## tetragonal polymorph of Hf0.5Zr0.5O2 (P42/nmc) with 6.25% of its cation sites taken by Sc and 6.25% by Ta, stress-free, Hf14Zr14Sc2Ta2O64 SQS supercell, one configuration
r2SCAN+rVV10 results
crystallographic density: 8.215 g/cm³
effective frequency of the polar lattice vibrations: 180 cm^-1

## wurtzite AlN carrying Be on the cation sublattice at 4.17% site occupancy and O on the anion sublattice at 4.17% site occupancy, stress-free, Al46Be2N46O2 SQS supercell, one configuration
r2SCAN+rVV10 results
crystallographic density: 3.257 g/cm³
effective polar optical phonon frequency in the plane normal to c: 668 cm^-1
ω_eff,∥ of the polar phonons (∥ c): 621 cm^-1

## solid Ga(C7H9N)Cl2H (C7H9N has SMILES Cc1cncc(C)c1), molecular crystal, space group P21/c, 4 formula units per primitive cell
rev-vdW-DF2 results
dens.: 1.703 g/cm³
unique-axis lattice constant: 8.844 angstrom
lowest optical phonon frequency at Γ: 30 cm^-1

## ZrO2 in the tetragonal P42/nmc phase with 6.25% cerium substitution on the cation sublattice, coherent with the (111) plane of the polar phase at 0% biaxial strain, in its own most stable orientation, one SQS supercell (Zr30Ce2O64)
r2SCAN+rVV10 results
crystallographic density: 6.154 g/cm³
effective frequency of the polar lattice vibrations: 211 cm^-1

## solid Ti(C6H6NO)2(NMe2)2 (C6H6NO has SMILES Cc1cccc([O-])n1), crystalline molecular solid, P-1 symmetry, primitive-cell Z = 2
rev-vdW-DF2 results
dens.: 1.348 g/cm³

## bulk solid Al(C2H7N)H3 (C2H7N structure in SMILES: CNC), crystalline molecular solid, P21/c symmetry, primitive-cell Z = 4
rev-vdW-DF2 results
dens.: 0.942 g/cm³
unique-axis lattice constant: 5.928 angstrom
lowest optical phonon frequency at Γ: 38 cm^-1

## P42/nmc tetragonal HfO2, In on 6.25% of cation sites, compensating O vacancies on 1.56% of O sites, coherent with the (111) plane of the polar phase at -2% biaxial strain, in its own most stable orientation, one SQS supercell (Hf30In2O63)
r2SCAN+rVV10 results
remark: the tetragonal cell is distorted, and is tetragonal only on average
crystallographic density: 10.031 g/cm³
effective frequency of the polar lattice vibrations: 290 cm^-1

## P42/nmc tetragonal HfO2, Sr on 6.25% of cation sites, compensating O vacancies on 3.12% of O sites, coherent with the (111) plane of the polar phase at 0% biaxial strain, in its own most stable orientation, one SQS supercell (Hf30Sr2O62)
r2SCAN+rVV10 results
remark: the tetragonal cell is distorted, and is tetragonal only on average
crystallographic density: 10.060 g/cm³
effective frequency of the polar lattice vibrations: 240 cm^-1

## polar orthorhombic (Pca21) Hf0.5Zr0.5O2 with La on 12.5% of the cation sites and Nb on 12.5% of the cation sites, stress-free, one quasi-random Hf12Zr12La4Nb4O64 cell
r2SCAN+rVV10 results
crystallographic density: 7.736 g/cm³
effective frequency of the polar lattice vibrations: 260 cm^-1

## La,Ta-codoped polar orthorhombic HfO2 (Pca2₁) with 6.25% La and 6.25% Ta on the cation sites, (001) film, 0% biaxial strain, one Hf28La2Ta2O64 SQS
r2SCAN+rVV10 results
crystallographic density: 10.239 g/cm³
effective frequency of the polar lattice vibrations: 295 cm^-1

## wurtzite-type AlN with magnesium substituted on 16.7% and tantalum on 8.33% of the cation sites, (0001) film, 0% biaxial strain, one Al36Mg8Ta4N48 SQS
r2SCAN+rVV10 results
crystallographic density: 4.029 g/cm³
effective polar optical phonon frequency in the plane normal to c: 633 cm^-1
ω_eff,∥ of the polar phonons (∥ c): 569 cm^-1

## P21/c HfO2 with 3.12% of the cations replaced by Co, charge-balanced by O vacancies at 1.56% site concentration, stress-free, Hf31CoO63 SQS supercell, one configuration
r2SCAN+rVV10 results
crystallographic density: 10.011 g/cm³
effective frequency of the polar lattice vibrations: 346 cm^-1

## tetragonal Al3Zr intermetallic [I4/mmm, No. 139], randomly distributed Zr_Al substitutional defects, tetragonal D0_23, overall defect site fraction 12.0/100, or 16% on the aluminum sublattice
PBEsol results
volumetric mass density: 4.66 g/cm³
volume change relative to the perfect crystal with the same number of lattice sites (uncertainty at least 0.5 percentage points): 6.1 %

## wz-AlN with a cation-site Y concentration of 16.7%, (0001) film, +3% biaxial strain, one Al40Y8N48 SQS
r2SCAN+rVV10 results
crystallographic density: 3.606 g/cm³
effective polar optical phonon frequency in the plane normal to c: 558 cm^-1
ω_eff,∥ of the polar phonons (∥ c): 491 cm^-1

## solid Al2(C5H12N2)(Me)4, molecular crystal, space group P2/c, 2 formula units per primitive cell
rev-vdW-DF2 results
dens.: 1.094 g/cm³
unique-axis lattice constant: 7.299 angstrom
lowest optical phonon frequency at Γ: 49 cm^-1

## polar orthorhombic (Pca21) HfO2 with B on 6.25% of the cation sites and compensating vacancies on 1.56% of the O sites, stress-free, one quasi-random Hf30B2O63 cell
r2SCAN+rVV10 results
crystallographic density: 10.013 g/cm³
effective frequency of the polar lattice vibrations: 308 cm^-1

## P42/nmc tetragonal HfO2, Al on 12.5% of cation sites, compensating O vacancies on 3.12% of O sites, stress-free, Hf28Al4O62 SQS supercell, one configuration
r2SCAN+rVV10 results
remark: the tetragonal cell is distorted, and is tetragonal only on average
crystallographic density: 9.644 g/cm³
effective frequency of the polar lattice vibrations: 233 cm^-1

## tetragonal polymorph of HfO2 (P42/nmc) with 6.25% of its cation sites taken by La and 6.25% by Nb, coherent with the (001) plane of the polar phase at 0% biaxial strain, in its own most stable orientation, one SQS supercell (Hf28La2Nb2O64)
r2SCAN+rVV10 results
remark: the tetragonal cell is distorted, and is tetragonal only on average
crystallographic density: 9.933 g/cm³
effective frequency of the polar lattice vibrations: 161 cm^-1

## wz-Al0.67Sc0.33N with a cation-site Y concentration of 16.7%, (0001) film, +3% biaxial strain, one Al24Sc16Y8N48 SQS
r2SCAN+rVV10 results
crystallographic density: 3.749 g/cm³
effective polar optical phonon frequency in the plane normal to c: 522 cm^-1
ω_eff,∥ of the polar phonons (∥ c): 359 cm^-1

## wurtzite AlN with Mg on 8.33% of the cation sites and Zr on 8.33% of the cation sites, (0001) film at -2% biaxial strain, one quasi-random Al40Mg4Zr4N48 cell
r2SCAN+rVV10 results
crystallographic density: 3.600 g/cm³
effective polar optical phonon frequency in the plane normal to c: 660 cm^-1
ω_eff,∥ of the polar phonons (∥ c): 573 cm^-1

## monoclinic P21/c phase of ZrO2 with 1.56% uncompensated vacancies on the O sublattice, epitaxially constrained to the polar phase's +2% biaxially strained (001) plane, in its own most stable orientation, Zr32O63 cell
r2SCAN+rVV10 results
crystallographic density: 5.778 g/cm³
effective frequency of the polar lattice vibrations: 354 cm^-1

## vacancy-compensated Y-doped Pca2₁ HfO2, Y on 12.5% of cation sites and vacancies on 3.12% of O sites, stress-free, Hf28Y4O62 SQS supercell, one configuration
r2SCAN+rVV10 results
crystallographic density: 9.723 g/cm³
effective frequency of the polar lattice vibrations: 291 cm^-1

## monoclinic (P21/c) Hf0.75Zr0.25O2 with uncompensated vacancies on 3.12% of the O sites, stress-free, one quasi-random Hf24Zr8O62 cell
r2SCAN+rVV10 results
crystallographic density: 9.091 g/cm³
effective frequency of the polar lattice vibrations: 351 cm^-1

## vacancy-compensated Ba-doped Pca2₁ ZrO2, Ba on 6.25% of cation sites and vacancies on 3.12% of O sites, (001) film, 0% biaxial strain, one Zr30Ba2O62 SQS
r2SCAN+rVV10 results
crystallographic density: 6.012 g/cm³
effective frequency of the polar lattice vibrations: 291 cm^-1